Computed values

SnSi₂Ge₃ (I4̄m2, no. 119) was studied in PET-OMat-S (machine-learned potential), where its compression modulus equals 60 GPa. Within PET-OMAD-S (machine-learned potential), Hf₃C₂N (Immm, no. 71) is found to have a compression modulus of 243 GPa. Mn₃VFe₄Co₄Si₄ (P4̄3m, no. 215) was studied in PET-OMat-S (machine-learned potential), where its compression modulus equals 209 GPa. Within PBE, IrCuAl₄ (R3̄m, no. 166) is found to have a compression modulus of 109 GPa. Within PET-MAD-S 1.6 (machine-learned potential), PbSiGe2 (R3m) is found to have a compression modulus of 55 GPa. Within r2SCAN+rVV10, Nb₆PtAu (Pm3̄, no. 200) is found to have a compression modulus of 212 GPa. Ba3CdO4 (Pm-3m) was studied in PBE, where its compression modulus equals 71 GPa. ordered Sn₀.₂₅Si₀.₂₅Ge₀.₅ (P4̄m2, no. 115) was studied in PET-OMat-S (machine-learned potential), where its compression modulus equals 55 GPa.